At the OFR2 level, Zr3PtGa5 (P-62m) shows a density of electronic states g(E) within roughly 0.2 eV on either side of the Fermi level of 0.563 states/eV per atom.
According to r2SCAN meta-GGA, Ta3Ge2Sn (P3m1) has a ΔE_f of 0.45 eV/atom.
At the DFT (PBEsol) level, Al6As5Sb (P3m1) ((0001) in-plane biaxial strain of -3%) shows a frequency of the lowest Γ-point optical mode (negative values denote imaginary frequencies) of 36.59 1/cm, a mean phonon thermal conductivity κ_ph at a temperature of 300 K of 23.82 W/(m·K), a basal-plane (⊥ c) lattice thermal conductivity at room temperature of 26.89 W/(m·K) and an average lattice thermal conductivity of the isotopically pure crystal at room temperature of 23.93 W/(m·K).
At the DFT (PBEsol) level, Rh2CuTi3 (Cmmm) shows a volume per atom of 14.3 Å3/atom.
According to PET-MAD-S 1.6 (machine-learned potential), Na2Al2PoTe3 (Fmm2) has an incompressibility of 25 GPa.
According to DFT (PBEsol), ZrNbBi (I4/mmm) has a density of electronic states g(E) within roughly 0.2 eV on either side of the Fermi level of 0.582 states/eV per atom, a shear modulus (VRH average) of 25.42 GPa, an E_VRH of 71.14 GPa, a c11 of 124.9 GPa, a c12 of 119.5 GPa and a c13 of 87.14 GPa.
At the r2SCAN meta-GGA level, Rb2AcYTe3S (Pm) shows a calculated band-gap energy of 1.90 eV.
According to r2SCAN meta-GGA, Y2Zn4Al3Ga (C222) has a density of electronic states g(E) within roughly 0.4 eV on either side of the Fermi level of 0.246 states/eV per atom, a highest zone-center phonon frequency of the computed cell of 323.3 1/cm and a mixing enthalpy with respect to I4/mmm YZn2Ga2 and I4/mmm YZn2Al2 of -0.743 meV/atom.
At the HISS level, SrCaAu2Ga2 (P-3m1) (-1.5% axial strain in the [1-100] direction) shows a volume per atom of 23.2 Å3/atom.
At the DFT (PBEsol) level, Mo2Al (P-3m1) shows a ΔE_f of -0.15 eV/atom.
At the rVV10 level, CdGa2SiO6 (P-3m1) shows a shear modulus (VRH average) of 30.14 GPa, an E_VRH of 80.47 GPa, a c11 of 197.9 GPa, a c12 of 130.5 GPa, a c13 of 39.07 GPa and a c33 of 71.03 GPa.
At the PET-OMat-S (machine-learned potential) level, In4GaN5 (C2/m) shows a shear modulus (VRH average) of 89.99 GPa, an E_VRH of 227.5 GPa, a Poisson's ratio ν_H in the Hill approximation of 0.264, a longitudinal acoustic velocity (polycrystalline average) of 5.925 km s⁻¹, a S-wave velocity of the polycrystalline material of 3.354 km s⁻¹ and a Θ_D (elastic) of 479.3 K.
At the BLYP level, PtPd3Ge2Si2 (Amm2) shows a density of electronic states g(E) within roughly 0.2 eV on either side of the Fermi level of 0.215 states/eV per atom.
According to DFT (PBEsol), Pd4GeSi (P4mm) has a ΔE_f of -0.61 eV/atom.
At the r2SCAN meta-GGA level, InGaS2 (Pmn21) (-0.8% uniaxial strain along [010]) shows a volume per atom of 23.0 Å3/atom.
According to DFT (PBEsol), GaSc2In2N5 (C2/m) has a Θ_D (elastic) of 614.1 K.
According to DFT (PBEsol), Mg2SnGeO6 (C2/m) has a frequency of the lowest Γ-point optical mode (negative values denote imaginary frequencies) of 76.25 1/cm, an orientationally averaged electronic relative permittivity ε_r,∞ of 4.150 and a n_∞ (orientational average) of 2.037.
At the r2SCAN meta-GGA level, Ca2Ag3Sn (R-3m) shows a phonon-limited basal-plane resistivity at room temperature of 27.95 micro-ohm cm, a phonon-induced electrical resistivity in the c direction at room temperature of 16.20 micro-ohm cm, an electron-phonon coupling constant λ of 0.401 and an electron MFP at room temperature of 7.667 nm.
According to DFT-LDA, In3VSe4 (I-43m) has a volume per atom of 25.7 Å3/atom.
According to DFT-LDA, SbH (Ama2) (remark: without LO-TO splitting) has an ω_max(Γ) of 1757 1/cm.
According to r2SCAN meta-GGA, Y3Zn2Al (C2/m) has an a-axis lattice constant of 8.767 Å, a b-axis lattice constant of 5.064 Å, a c of 6.216 Å, a D_calc of 5.108 g/cc, a mean NN distance of 3.089 Å and a mean bond length at the Al site for 8-fold coordination of 3.115 Å.
At the MACE-MPA-0 (machine-learned potential) level, TaZrCGe (P-6m2) shows a shear modulus (VRH average) of 88.45 GPa, an E_VRH of 229.8 GPa, a c11 of 304.3 GPa, a c12 of 132.2 GPa, a c13 of 147.1 GPa and a c33 of 256.3 GPa.
According to MACE-MPA-0+D3(BJ) (machine-learned potential), Hg2WO4 (C2/c) has a volume per atom of 16.6 Å3/atom.
According to HISS, TiNbP2 (P-3m1) (cell parameters taken from TiWP2) (remark: without LO-TO splitting) has an ω_max(Γ) of 442 1/cm.
According to r2SCAN meta-GGA, A15 Mo3Sn (Pm-3n) (under biaxial strain of +1.6% in the (110) plane, other dimensions fixed) has a density of electronic states g(E) within roughly 0.2 eV on either side of the Fermi level of 0.585 states/eV per atom, a ΔE vs. the undeformed cell of 13.41 meV/atom and an average in-plane normal stress (+ tensile, − compressive) of 7.814 GPa.
According to r2SCAN meta-GGA, CaSnO3 (Imma) has a ΔE_f of -2.50 eV/atom.
At the r²SCAN+D3(BJ) level, SnPtS2Te2 (P3m1) ((0001) in-plane biaxial strain of -1%) shows a volume per atom of 25.1 Å3/atom.
According to PET-OMat-S (machine-learned potential), W3Cu2 (I4/mmm) has a volume per atom of 14.6 Å3/atom.
At the HSE06 hybrid DFT level, KSrSCl (R3m) (remark: doubtful: it includes the strain energy of another functional's geometry) shows a ΔE_f of -2.08 eV/atom.
At the r2SCAN meta-GGA level, Ga4P3As (P3m1) ((11-20) in-plane biaxial strain of -0.5%) shows an ε(0) of 11.4.
At the DFT (PBEsol) level, Fe2CoGe (P4/mmm) ((100) in-plane biaxial strain of +0.5%) (remark: without LO-TO splitting) shows an ω_max(Γ) of 292 1/cm.
According to HSE06 hybrid DFT, WPd2 (Immm) has a density of electronic states g(E) within roughly 0.2 eV on either side of the Fermi level of 0.409 states/eV per atom and an average Fermi velocity of 6.645 10⁵ m/s.